Calculated properties

[harmonic transition-state theory on r2SCAN+rVV10//rev-vdW-DF2] SiCl2* ⟶ SiCl* + Cl* at the Si-terminated (011) facet of PtSi (lattice constants b < a < c) (remark: the same calculation in rev-vdW-DF2 missed its lab check on barriers): log10 of the forward rate constant in s⁻¹ at 200 °C = 9.1, log10 of the forward rate constant in s⁻¹ at 300 °C = 9.8, log10 of the forward rate constant in s⁻¹ at 400 °C = 10.2, log10 of the reverse rate constant in s⁻¹ at 300 °C, per site at unit coverages = 4.4, log10 of the reaction probability per gas-surface collision at 300 °C = 0.0